formula; space group; case; method; average voltage vs. Li down to 0.05 V [V]; lithium storage capacity with a lower cutoff voltage of 0.05 V [mAh/g]; relative volume change upon reaction with lithium down to 0.05 V [%]
FeTiO2; R-3m; -; r2SCAN+rVV10; 0.59; 790; 87
Zr2UO6; P4_2/nmc; -; DFT-r2SCAN; 0.45; 262; 49
TaUO5; Pma2; -; r2SCAN+rVV10; 0.66; 537; 59
UPaO5; Pmma; metal: Li, role: anode; DFT-r2SCAN; 0.40; 488; 45
TiUPaO6; Pc; metal: Li, role: anode; DFT-PBE; 0.31; 514; 82
Mn2Sc7S10; C2/m; -; r2SCAN+rVV10; 0.38; 719; 89
ZrUSc3S5; R3m; -; r2SCAN+rVV10; 0.24; 429; 88